{"compound": "Y4ZrSi3", "space_group": "P-31m", "system": "Nb substituting for Zr, 1 in 4", "method": "PBEsol", "density of states within about 0.4 eV of the Fermi energy [states/eV per atom]": 0.769}
{"compound": "Ti2Ni5Pd", "space_group": "I4/mmm", "method": "MACE-MPA-0 (machine-learned potential)", "bulk elastic modulus [GPa]": 189}